Crystal  Theory  Remark  Result  observed
Fm-3m AcH2(110) on P4mm PbTiO3(100)  r2SCAN+rVV10 with HSE06 band edges  this method failed a lab check: a barrier's change between two metals on one substrate  electron barrier 0.177 eV; hole barrier 2.68 eV  -
a-Al0.9Ba0.1O1.45 on top of GaN  r2SCAN with hybrid band edges  a learned potential made the glass; this method failed a lab check: barrier for electrons  electron barrier 2.80 eV  -
CaF2(111) contacted by hexagonal La(0001), lattice match 2  r2SCAN+rVV10 with HSE06 band edges  this method failed a lab check: a barrier's change between two metals on one substrate  electron barrier 1.92 eV; hole barrier 7.58 eV  -
Im-3m Mo(110) on Pnma YScO3(100)  r2SCAN+rVV10 with HSE06 band edges  this method failed a lab check: a barrier's change between two metals on one substrate  electron barrier 1.93 eV; hole barrier 4.37 eV  -
BAs(110) contacted by ZrSi2(010)  r2SCAN+rVV10 with HSE06 band edges  this method failed a lab check: a barrier's change between two metals on one substrate  electron barrier 1.55 eV; hole barrier 0.200 eV  -
monolayer MoSSe (Se side down)/Ta(110) interface  r2SCAN+rVV10 with HSE06 band edges  this method failed a lab check: a barrier's change between two contacts, against spectra  electron barrier 0.952 eV; hole barrier 0.996 eV  -
GeF2(011) contacted by TiRu(110)  r2SCAN+rVV10 with HSE06 band edges  this method failed a lab check: a barrier's change between two metals on one substrate  electron barrier 2.32 eV; hole barrier 2.82 eV  -
HgCdTe2(001) [zincblende (100)] contacted by Au(100)  r2SCAN+rVV10 with HSE06 band edges  this method failed a lab check: a barrier's change between two metals on one substrate  electron barrier -0.274 eV; hole barrier 0.707 eV  -
Cu2SnS3(010) contacted by SrSn(111)  r2SCAN+rVV10 with HSE06 band edges  this method failed a lab check: a barrier's change between two metals on one substrate  electron barrier -0.00401 eV; hole barrier 0.606 eV  -
zinc-blende BN(111)B contacted by TaO2(100), lattice match 2  r2SCAN+rVV10 with HSE06 band edges  this method failed a lab check: a barrier's change between two metals on one substrate  electron barrier 4.04 eV; hole barrier 1.75 eV  -
SrHfO3(001)/Ag(111) interface  r2SCAN+rVV10 with HSE06 band edges  -  electron barrier 2.22 eV  -
ScAl3N4(010) [wurtzite (11-20)] contacted by HfH2(101)  r2SCAN+rVV10 with HSE06 band edges  this method failed a lab check: a barrier's change between two metals on one substrate  electron barrier 2.14 eV; hole barrier 2.90 eV  -
Xe(100) contacted by Ta2GaC(0001), lattice match 3  r2SCAN+rVV10 with HSE06 band edges  this method failed a lab check: a barrier's change between two metals on one substrate  electron barrier 3.63 eV; hole barrier 3.33 eV  -
CaF2(110)/Au(111) interface  r2SCAN+rVV10 with HSE06 band edges  -  electron barrier 5.59 eV  -
BaTe2(100) contacted by TaRu(110), lattice match 2  r2SCAN+rVV10 with HSE06 band edges  this method failed a lab check: a barrier's change between two metals on one substrate  electron barrier 0.762 eV; hole barrier 0.318 eV  -
AgGaS2(101) contacted by Au(100)  r2SCAN+rVV10 with HSE06 band edges  this method failed a lab check: a barrier's change between two metals on one substrate  electron barrier 0.915 eV; hole barrier 1.36 eV  -
AlP(110)–NbSi2 interface  r2SCAN with HSE06 band edges  this method failed a lab check: a barrier's change between two contacts on one III–V crystal; this method failed a lab check: a barrier's change between two nitrides or other such compounds on Si or Ge  electron barrier 0.551 eV; hole barrier 1.71 eV  -
SrIn2P2(0001) contacted by hexagonal La(0001)  r2SCAN+rVV10 with HSE06 band edges  this method failed a lab check: a barrier's change between two metals on one substrate  electron barrier 0.638 eV; hole barrier 0.364 eV  -
MoSe2(0001) contacted by Cr(110)  r2SCAN+rVV10 with HSE06 band edges  this method failed a lab check: a barrier's change between two metals on one substrate  electron barrier 0.580 eV; hole barrier 0.822 eV  -
Si2N2O(110) contacted by Al(110), lattice match 2  r2SCAN+rVV10 with HSE06 band edges  this method failed a lab check: a barrier's change between two metals on one substrate  electron barrier 3.47 eV; hole barrier 3.18 eV  -
Cu2MgSiS4(010) contacted by tetragonal MoO2(100)  r2SCAN+rVV10 with HSE06 band edges  this method failed a lab check: a barrier's change between two metals on one substrate  electron barrier 2.24 eV; hole barrier 0.863 eV  -
AlGaAs2(001)–Pb interface  r2SCAN with HSE06 band edges  this method failed a lab check: a barrier's change between two contacts on one III–V crystal; this method failed a lab check: a barrier's change between two nitrides or other such compounds on Si or Ge  electron barrier 1.31 eV; hole barrier 0.432 eV  -
monolayer SnSe2/In(101) interface  r2SCAN+rVV10 with HSE06 band edges  this method failed a lab check: a barrier's change between two contacts, against spectra  electron barrier 0.0416 eV; hole barrier 1.39 eV  -
Fm-3m Cu(100) on P-31m PbSb2O6(11-20)  r2SCAN+rVV10 with HSE06 band edges  this method failed a lab check: a barrier's change between two metals on one substrate  electron barrier 1.38 eV; hole barrier 1.83 eV  -
LiF(001)/Cu3Au(111) interface  r2SCAN+rVV10 with HSE06 band edges  -  electron barrier 6.59 eV  -
CaMg2Sb2(0001) contacted by W2C(010)  r2SCAN+rVV10 with HSE06 band edges  this method failed a lab check: a barrier's change between two metals on one substrate  electron barrier 0.521 eV; hole barrier 0.654 eV  -
Ge(001)–Os interface  r2SCAN with HSE06 band edges  -  electron barrier 0.592 eV; hole barrier 0.0606 eV  Os on Ge: Schottky barrier for electrons 0.4 eV (300 K, n-type)
BAsO4(100) contacted by Ta(110)  r2SCAN+rVV10 with HSE06 band edges  this method failed a lab check: a barrier's change between two metals on one substrate  electron barrier 2.33 eV; hole barrier 4.42 eV  -
BiNbO4(010) contacted by Nb4AlC3(0001)  r2SCAN+rVV10 with HSE06 band edges  this method failed a lab check: a barrier's change between two metals on one substrate  electron barrier 0.162 eV; hole barrier 3.98 eV  -
SrTiO3(100) contacted by TiC(100)  r2SCAN+rVV10 with HSE06 band edges  this method failed a lab check: a barrier's change between two metals on one substrate  electron barrier 0.543 eV; hole barrier 2.79 eV  -
Fm-3m Rh(111) on Fd-3m Ge(111)  r2SCAN+rVV10 with HSE06 band edges  this method failed a lab check: a barrier's change between two metals on one substrate  electron barrier 0.733 eV; hole barrier -0.0616 eV  Rh on Ge: Schottky barrier for electrons 0.4 eV (300 K, n-type, highest reported value)
NiAl on InP(110)  r2SCAN with HSE06 band edges  this method failed a lab check: a barrier's change between two contacts on one III–V crystal; this method failed a lab check: a barrier's change between two nitrides or other such compounds on Si or Ge  electron barrier 0.197 eV; hole barrier 1.14 eV  -